Computed values

triclinic Mg4TeSeS10 (space group P-1, #2), pressure: 1 GPa
functional: r2SCAN
longest distance from Mg to its first shell of neighbours: 3.100 Å
change in volume: -2.124 %

hexagonal V4GaC2As (space group P-6m2, #187)
functional: PBEsol
formation energy: -0.61 eV/atom

hexagonal Fe2InN (space group P63/mmc, #194)
functional: SevenNet-0 (machine-learned potential)
formation energy: -0.01 eV/atom

tetragonal LaLuAl2O6 (space group P4/mmm, #123)
functional: TPSS
mean electron effective mass: 0.48 m_e

BaCuTeF (space group P4/nmm)
functional: WC
mean electron effective mass: 0.33 m_e

rhombohedral BaScB2O6 (space group R-3, #148), [1-100] axis strained uniaxially by -2%
functional: r2SCAN-L
density of states within about 0.2 eV of the Fermi level: 0.519 states/eV per atom

rocksalt zinc(II) oxide (space group Fm-3m, #225), [001] axis strained uniaxially by -0.75%
functional: sX-LDA
computed band gap: 3.00 eV
lab value: unstrained ZnO (wurtzite, P63mc): band gap 3.2 eV

tetragonal MnPt3Ni4 (space group P4/mmm, #123), -0.5% isotropic strain within the (001) plane
functional: LDA
remark: not the ground state
density of states within about 0.2 eV of the Fermi level: 1.508 states/eV per atom
spin polarisation near the Fermi level: -14.57 %
largest spin moment on one atom: 0.886 μB

tetragonal MgCu2SiSe4 (space group I-42m, #121)
functional: PBEsol
hole mass (harmonic mean over directions): 0.312 m_e
shear modulus (Hill average): 23.77 GPa
Young's modulus (Hill average): 63.86 GPa
elastic constant C11: 90.19 GPa
elastic constant C12: 61.64 GPa

CuTa2W5 (space group Pm)
functional: r2SCAN+SOC
remark: doubtful: it includes the strain energy of another functional's geometry
formation energy: 0.13 eV/atom

trigonal CsCrSO6 (space group P312, #149), 120° spiral spin structure
functional: PBEsol
net magnetic moment: 0.00 μB/atom

monoclinic MgGd2FeO6 (space group C2/m, #12), pressure: 6 GPa
functional: optPBE-vdW
net magnetic moment: 1.60 μB/atom

rhombohedral Ga4Al3P6As (space group R3m, #160), +1% isotropic strain within the (10-10) plane
functional: r2SCAN
mean electron effective mass: 0.38 m_e

tetragonal PdSn6 (space group P4/mmm, #123)
functional: SevenNet-l3i5 (machine-learned potential)
remark: doubtful: it relaxed to a cell whose proportions differ from the given one's by over 8%
shear modulus (Hill average): 4.43 GPa
Young's modulus (Hill average): 12.92 GPa
elastic constant C11: 70.68 GPa
elastic constant C12: 55.86 GPa
elastic constant C13: 42.64 GPa
elastic constant C33: 62.46 GPa

tetragonal tungsten triselenide (space group P4/mbm, #127)
functional: LDA
remark: doubtful: it includes the strain energy of another functional's geometry
formation energy: 0.20 eV/atom

orthorhombic Na4Si3Ge (space group Pmm2, #25), +1% isotropic strain within the (010) plane
functional: LDA
density of states within about 0.2 eV of the Fermi level: 0.271 states/eV per atom

orthorhombic HfSc2Pt2Ag3 (space group Amm2, #38), pressure: 10 GPa
functional: r2SCAN
volume: 17.5 Å³/atom

monoclinic CdSbI (space group P21/m, #11)
functional: r2SCAN+D3(BJ)
remark: doubtful
volume: 38.6 Å³/atom

N-niobium(V) oxide
functional: r2SCAN
mean electron effective mass: 0.69 m_e
lab value: Nb2O5 (α): electron mass 4 m_e (oxygen-deficient, n-type, Seebeck effect)

tetragonal Ge2SSe (space group P4/mmm, #123)
functional: rSCAN
volume: 21.0 Å³/atom

Na4CaBi2 (space group R-3m)
functional: PET-MAD-S 1.6 (machine-learned potential)
formation energy: -0.62 eV/atom

hexagonal Ni7Ge (space group P-6m2, #187), +2.4% isotropic strain within the (0001) plane
functional: r2SCAN
remark: doubtful
volume: 11.1 Å³/atom

monoclinic IrSbP (space group P21/c, #14), +0.8% isotropic strain within the (001) plane
functional: HSE06
remark: doubtful
hole mass (harmonic mean over directions): 0.379 m_e

tetragonal TaRh (space group P4/nmm, #129)
functional: r2SCAN
formation energy: -0.44 eV/atom

tetragonal Sc2FeAlC (space group P4/mmm, #123), pressure: 3 GPa
functional: r2SCAN
density of states within about 0.2 eV of the Fermi level: 0.485 states/eV per atom

Sn3ZnN2 (space group P63/mmc)
functional: PET-MAD-S 1.6 (machine-learned potential)
remark: without LO-TO splitting
highest zone-center phonon frequency: 477 cm-1

rhombohedral HfZr2S3Se3 (space group R3, #146), [11-20] axis strained uniaxially by -1.5%
functional: HSE06+D3(BJ)
computed smallest direct gap: 2.010 eV

RuMn (space group P4/mmm)
functional: HSE06
remark: doubtful: it relaxed to a cell whose proportions differ from the given one's by over 8%
longitudinal speed of sound in a polycrystal: 4.784 km/s
transverse speed of sound in a polycrystal: 2.233 km/s
elastic Debye temperature: 304.1 K

monoclinic Cu2TiS3 (space group Cc, #9)
functional: PBEsol
density: 4.153 g/cm³
mean distance to the nearest neighbour: 2.254 Å
lattice constant a: 6.369 Å
lattice constant b: 11.05 Å
lattice constant c: 6.519 Å
β of the conventional cell: 109.1 °

cubic Be5Fe (space group F-43m, #216), [001] axis strained uniaxially by -3%
functional: TM
density of states within about 0.2 eV of the Fermi level: 0.499 states/eV per atom
spin polarisation near the Fermi level: -64.51 %
largest spin moment on one atom: 1.441 μB
energy relative to the unstrained cell: 5.849 meV/atom
uniaxial stress, positive in tension: -7.795 GPa

trigonal SnHgS2 (space group P-3m1, #164)
functional: HSE06
computed band gap: 0.38 eV

hexagonal Pd2BiTe (space group P-6m2, #187), +2.4% [1-100] uniaxial strain, lateral dimensions fixed
functional: LDA
density of states within about 0.2 eV of the Fermi level: 0.541 states/eV per atom
mean Fermi velocity: 5.632 10⁵ m/s